{"compound": "GaMg₂Te₂I₃", "space_group": "P3m1", "method": "r2SCAN+rVV10", "electron effective mass [m_e]": 0.21}
{"compound": "LuScB₂O₆", "space_group": "P2/c", "method": "r2SCAN meta-GGA", "electron effective mass [m_e]": 2.18}